Compound & System & Functional & Remark & Desorption energy of the etch product [eV] \\
\hline
Ni(111) with an adatom & reaction Ni(PF3)2* → Ni(PF3)2(g) at the added Ni atom (originally bonded to 3 Ni), 1.30 nm² cell & rev-vdW-DF2//r2SCAN+rVV10 & not checked against measurements; a state may be metastable & 2.74 \\
F-covered monoclinic ZrO$_{2}$(-111), 18.0 F atoms/nm² & reaction ZrBr3* + F* → Zr vacancy + ZrFBr3(g) at a top Zr atom (originally bonded to already come out onto the surface, 6.4 Å from its site, and has 6 F), in a rebuilt form of the surface, 1.33 nm² cell & HSE06-D3(BJ)//r2SCAN+rVV10 & not checked against measurements; a state may be metastable; the surface has many rebuilt forms, and lower ones may exist; the surface is metastable, as it has a lower form & 2.47 \\
glassy AlOF & reaction AlI2* + F* → Al vacancy + AlFI2(g) at a top Al atom (originally bonded to 4 F and 2 O), in a rebuilt form of the surface, 1.39 nm² cell & ωB97M-V//r2SCAN+rVV10 & not checked against measurements; a state may be metastable; one site of one small amorphous model & 5.11 \\
(0001) surface of fluorinated α-Al$_{2}$O$_{3}$, 10.2 F atoms/nm² & reaction Al(hfac)3* → Al vacancy + Al(hfac)3(g) at a top Al atom (originally bonded to 3 F and 3 O), in a rebuilt form of the surface, 1.37 nm² cell & rev-vdW-DF2//r2SCAN+rVV10 & not checked against measurements; a state may be metastable; crowded by its periodic images; the starting site has a lower form; the surface has many rebuilt forms, and lower ones may exist & 2.81 \\
GaF$_{3}$(01-12), fivefold site & reaction Ga(CH3)2* + F* → Ga vacancy + GaF(CH3)2(g) at a top Ga atom (originally bonded to 5 F), 2.01 nm² cell & HSE06-D3(BJ)//r2SCAN+rVV10 & not checked against measurements; a state may be metastable & 2.49 \\
(101) facet of anatase TiO$_{2}$, fluorinated with 10.3 F per nm² & reaction Ti(CH3)2* + 2 F* → Ti vacancy + TiF2(CH3)2(g) at a top Ti atom (originally bonded to 4 O and 2 F), 1.16 nm² cell & HSE06-D3(BJ)//r2SCAN+rVV10 & not checked against measurements; a state may be metastable & 3.58 \\
α-AlF3(11-20) & reaction Al(hfac)2* + F* → Al vacancy + AlF(hfac)2(g) at a top Al atom (originally bonded to 5 F), 1.39 nm² cell & HSE06-D3(BJ)//r2SCAN+rVV10 & not checked against measurements; a state may be metastable & 4.38 \\
fluorinated wurtzite ZnO (10-10) surface with an F coverage of 11.9 nm⁻² & reaction Zn(THF)* + 2 F* → Zn vacancy + ZnF2(THF)(g) at a top Zn atom (originally bonded to 4 F and 1 O), 1.34 nm² cell & r2SCAN+rVV10 & not checked against measurements; the surface is metastable, as it has a lower form & 2.98 \\
β-Ga$_{2}$O$_{3}$(010) slab with a fluorinated surface holding 11.6 F per nm² & reaction Ga(py)2* + 3 F* → Ga vacancy + GaF3(py)2(g) (py = pyridine) at a top Ga atom (originally bonded to 3 F and 2 O), 1.37 nm² cell & ωB97M-V//r2SCAN+rVV10 & not checked against measurements; a state may be metastable; crowded by its periodic images; the surface is metastable, as it has a lower form & 4.45 \\
β-ZrF$_{4}$ (100) surface & reaction ZrI4* → Zr vacancy + ZrI4(g) at a top Zr atom (originally bonded to 6 F), 1.54 nm² cell & HSE06-D3(BJ)//r2SCAN+rVV10 & not checked against measurements & 1.57 \\
pristine bixbyite In$_{2}$O$_{3}$(111) surface & reaction InCl3(PMe3)* + 3 H* (on O) → In vacancy holding 3 H + InCl3(PMe3)(g) at a top In atom (originally bonded to 5 O), 1.78 nm² cell & HSE06-D3(BJ)//r2SCAN+rVV10 & not checked against measurements; a state may be metastable; the last uptake includes an O atom's return to its site & 2.71 \\
chlorinated m-HfO$_{2}$(-111) with 9.2 Cl/nm² & reaction HfBr2* + 2 Cl* → Hf vacancy + HfCl2Br2(g) at a top Hf atom (originally bonded to 4 O and 3 Cl), 1.31 nm² cell & ωB97M-V//r2SCAN+rVV10 & not checked against measurements; includes the strain of a crowded layer; may include a rearrangement of the surface & 1.76 \\
NiF2(110) & reaction Ni(CH3)* + F* → Ni vacancy + NiF(CH3)(g) at a top Ni atom (originally bonded to 5 F), 1.20 nm² cell & HSE06-D3(BJ)//r2SCAN+rVV10 & not checked against measurements & 4.06 \\
HfF4(100) with one added HfF4 unit & reaction Hf(HCOO)* + 3 F* → HfF3(HCOO)(g) at the added Hf atom (originally bonded to 6 F), 1.52 nm² cell & ωB97M-V//r2SCAN+rVV10 & not checked against measurements & 2.91 \\
LiF(100) & reaction Li(PMe3)* + F* → Li vacancy + LiF(PMe3)(g) at a top Li atom (originally bonded to 5 F), 1.18 nm² cell & r2SCAN+rVV10 & not checked against measurements & 3.93 \\
fluorinated (110) surface of rutile SnO$_{2}$ bearing 9.3 F atoms per nm² & reaction SnCl2* + 2 F* → Sn vacancy + SnF2Cl2(g) at a top Sn atom (originally bonded to 5 O and 1 F), 1.29 nm² cell & rev-vdW-DF2//r2SCAN+rVV10 & not checked against measurements; a state may be metastable; sensitive to the slab's thickness & 2.14 \\
CoCl$_{2}$(10-14) & reaction Co(CH3CN)2* + 2 Cl* → Co vacancy + CoCl2(CH3CN)2(g) at a top Co atom (originally bonded to 5 Cl), 1.49 nm² cell & rev-vdW-DF2//r2SCAN+rVV10 & not checked against measurements & 1.66 \\
ZnF2(110) & reaction Zn(C2H5)* + F* → Zn vacancy + ZnF(C2H5)(g) at a top Zn atom (originally bonded to 5 F), 1.65 nm² cell & rev-vdW-DF2//r2SCAN+rVV10 & not checked against measurements; a state may be metastable & 1.74 \\
NiCl$_{2}$(10-14) & reaction Ni(NH3)2* + 2 Cl* → Ni vacancy + NiCl2(NH3)2(g) at a top Ni atom (originally bonded to 5 Cl), 1.44 nm² cell & ωB97M-V//r2SCAN+rVV10 & not checked against measurements; another spin state is close in energy & 3.12 \\
LaCl$_{3}$(10-10) & reaction La(py)2* + 3 Cl* → La vacancy + LaCl3(py)2(g) (py = pyridine) at a top La atom (originally bonded to 8 Cl), 1.96 nm² cell & HSE06-D3(BJ)//r2SCAN+rVV10 & not checked against measurements; a state may be metastable & 4.44 \\
Rh(111) slab with an adatom & reaction Rh(hfac)* → Rh(hfac)(g) at the added Rh atom (originally bonded to 3 Rh), 1.55 nm² cell & rev-vdW-DF2//r2SCAN+rVV10 & not checked against measurements; a structure isn't fully relaxed; another spin state is close in energy; its electronic state is in doubt; r2SCAN+rVV10's magnetism here may be an artefact & 3.71 \\
ScF$_{3}$(100), fivefold site & reaction Sc(CH3)3* → Sc vacancy + Sc(CH3)3(g) at a top Sc atom (originally bonded to 5 F), 1.62 nm² cell & r2SCAN+rVV10 & not checked against measurements; the vacancy's form may be peculiar to r2SCAN+rVV10 & 4.45 \\
β-ZrF$_{4}$ (100) surface & reaction Zr(NH2)2* + 2 F* → Zr vacancy + ZrF2(NH2)2(g) at a top Zr atom (originally bonded to 6 F), 1.54 nm² cell & r2SCAN+rVV10 & not checked against measurements; a state may be metastable & 4.17 \\
bare MgO(100) & reaction MgCl2(TMEDA)* + 2 H* (on O) → Mg vacancy holding 2 H + MgCl2(TMEDA)(g) (TMEDA = tetramethylethylenediamine) at a top Mg atom (originally bonded to 5 O), 1.41 nm² cell & RPBE//r2SCAN+rVV10 & not checked against measurements; a state may be metastable & 0.04 \\